Simulation summary

At the r2SCAN+U level, CoThCl$_{6}$ (space group P2$_{1}$/c) (remark: the magnetic order is undecided) shows a net spin moment of 0.4 μ_B/atom.

At the r²SCAN level, Fe3Au (space group Pm-3m) shows a crystallographic density D$_{x}$ of 11.21 g/cm^3, a decomposition energy (negative if stable) of 96 meV atom⁻¹, a cohesive energy E$_{c}$ of 4.26 eV atom⁻¹ and a N(E$_{F}$) of 1.04 per eV per atom.

At the LDA level, Ti$_{5}$Fe$_{3}$Rh$_{5}$Sn$_{5}$ (space group I$\bar{4}$m2) shows a V/N of 16 Å³/atom.

According to HSE06, Ca$_{5}$P$_{3}$ (space group Pnma) has a calculated energy gap of 0.3 eV.

According to r2SCAN+rVV10, PtSi$_{2}$P$_{4}$ (space group P2/m) has a V/N of 19 Å³/atom.

At the r²SCAN level, the (3 2 1) surface plane of W$_{4}$Mo (space group I4/m) shows a surface energy per unit area of 3.7 J/m2.

According to r²SCAN, Zr$_{3}$I$_{4}$Br$_{2}$ (space group P31m) has an incompressibility of 14 GPa.

According to r²SCAN, Sc3InN4 (space group R-3m) has a crystallographic density D$_{x}$ of 5.43 g/cm^3, a decomposition energy (negative if stable) of 65 meV atom⁻¹ and a cohesive energy E$_{c}$ of 5.80 eV atom⁻¹.

According to r2SCAN+rVV10, RuPoBr$_{6}$ (space group Fdd2) has a formation enthalpy of -0.4 eV atom⁻¹.

According to r²SCAN, the (10$\bar{1}$2) surface plane of UTi (space group P6/mmm) has a surface energy per unit area of 2.0 J/m2.

At the r²SCAN level, SrPt (space group Cmcm) shows a crystallographic density D$_{x}$ of 8.88 g/cm^3, a cohesive energy E$_{c}$ of 4.61 eV atom⁻¹ and a N(E$_{F}$) of 0.143 per eV per atom.

At the r²SCAN level, Sr3Al5P (space group Pmmn) shows a formation enthalpy of -0.5 eV atom⁻¹.

At the r²SCAN level, Al$_{2}$RuO$_{5}$ (space group Pnnm) shows a formation enthalpy of -2.4 eV atom⁻¹.

According to r²SCAN, K$_{2}$Na$_{4}$PI$_{3}$ (space group P$\bar{3}$m1) has a modulus of elasticity in shear of 9 GPa and a Young's modulus of 22 GPa.

According to r2SCAN+D4, Ge$_{2}$As$_{2}$Te$_{5}$ (space group P$\bar{3}$m1) has an incompressibility of 28 GPa.

According to r2SCANh, Cs$_{3}$MgInSn$_{3}$ (space group P2$_{1}$/m) has a net spin moment of 0.0 μ_B/atom.

At the LDA against the same mixture relaxed again level, HfMnB$_{4}$ (space group Pbam) (compare: mixture) shows a LDA energy relative to the mixture of competing phases of 4 meV atom⁻¹.

According to r²SCAN, Sr2RhO5 (space group P212121) has a spin-spiral stabilization energy relative to the most stable collinear configuration of 2.0 meV per magnetic atom and a deviation from collinearity of the nearest mutually rotated spins in the spin spiral of 62 deg.

At the r²SCAN level, SrAl$_{2}$Si$_{2}$O$_{8}$ (space group P$\bar{4}$) shows a V/N of 15 Å³/atom.

According to GGA-PBEsol, the (10$\bar{1}$1) surface plane of NbFe$_{2}$AlC$_{2}$ (space group P6$_{3}$/mmc) (no spin) has a surface energy per unit area of 2.3 J/m2.

According to r2SCAN+U, CaCu$_{2}$MnTc$_{4}$O$_{12}$ (space group Immm) has a maximum on-site magnetic moment of 4.11 μB, a saturation magnetic polarisation J$_{s}$ of 0.00 T and an E(lowest non-FM order) − E(FM) of -186 meV per magnetic atom.

According to the RPA on the rivals' mixture (on r2SCAN's orbitals), LiSi3N4 (space group Cmc21) has a RPA energy with respect to decomposition products of 58 meV atom⁻¹.

At the r²SCAN level, FeScGaAlN$_{4}$ (space group Cm) shows a net spin moment of 0.0 μ_B/atom.

According to r2SCAN+rVV10, B$_{2}$Se$_{3}$ (space group Cmc2$_{1}$) (no spin) has a V/N of 17 Å³/atom.

At the r2SCAN+U level, VO2 (space group P4/mnc) shows a calculated energy gap of 1.0 eV. In the lab, VO2 (phase not stated) shows an optical gap of 0.6 eV (threshold of d-d transitions, semiconducting phase, optical absorption).

At the r²SCAN level, Zr$_{5}$N$_{6}$ (space group Cmcm) shows a calculated energy gap of 0.0 eV.

At the HSE06 level, Zn3WO6 (space group R-3) shows a calculated energy gap of 3.9 eV.

At the r²SCAN level, MgVSiO4 (space group Imma) shows a net spin moment of 0.0 μ_B/atom.

According to r²SCAN, Cu$_{2}$Zn$_{2}$O$_{3}$ (space group P6$_{3}$/mmc) has a crystallographic density D$_{x}$ of 7.24 g/cm^3, a decomposition energy (negative if stable) of 204 meV atom⁻¹, a cohesive energy E$_{c}$ of 3.70 eV atom⁻¹ and a N(E$_{F}$) of 0.41 per eV per atom.

According to r2SCAN+rVV10, NiHfS3 (space group C2/m) has a calculated energy gap of 0.0 eV.

At the r²SCAN level, U3N5 (space group C2/c) shows a V/N of 14 Å³/atom.

According to r²SCAN, ScGeBO$_{5}$ (space group P2$_{1}$/c) has a calculated energy gap of 4.9 eV.